Compound	Case	Functional	Remark	Density of states within about 0.4 eV of the Fermi energy [states/eV per atom]
A15 Cr₃Ir	Au on the Ir site, 12.5% Au	DFT (PBEsol)	doubtful	1.425